At the PET-OMat-S (machine-learned potential) level, monoclinic ZnCu2SiSSe3 (Cm, monoclinic) shows a Hill shear modulus of 30.54 GPa, a Hill-averaged Young's modulus of 79.59 GPa, a Poisson's ratio (Voigt–Reuss–Hill average) of 0.303, a longitudinal wave speed c_L in a polycrystal of 4.710 km/s, a polycrystalline transverse sound velocity of 2.504 km/s and an elastic Debye temperature θ_D of 302.6 K.

At the DFT (r2SCAN) level, a ruthenium-for-molybdenum substitution in tetragonal MoLa2O6 (I4_1/acd, tetragonal) (substituted fraction x = 1/4) shows a total spin moment per cell of 2 Bohr magnetons and a maximum atom-resolved spin moment of 0.920 Bohr magnetons.